DFT results

r2SCAN0 predicts that thortveitite (scandium disilicate) has a computed smallest valence-to-conduction band separation at the same k-point of 7.78 eV, a volumetric mass density of 3.43 g/cc and a decomposition energy (negative if stable) of -35 meV atom⁻¹. Experiment gives Sc2Si2O7 (C2/m) a density of 3.3 g/cm³ (thortveitite).
HSE06+D3 predicts that monoclinic In$_2$ZnGeN$_4$ (Pc, monoclinic) has a net spin moment of 0.0 μ_B/atom.